Computed values

* (2×1)-reconstructed Si(100) surface with each dimer atom capped by a single H, gain peak (mostly the C-H stretch of CH bonded to two C) in the infrared difference spectrum (after less before, reacting groups only, field normal to the surface, 20 cm-1 line width) of the step Si-H* + SiPh(OMe)3 → Si-SiPh(OMe)2* + MeOH, 1.2 nm² surface cell: r²SCAN+rVV10 (remark: not checked against measurements; the product may have lower forms) IR intensity gained per cell (single-line equivalent at equal height) 7.3 km/mol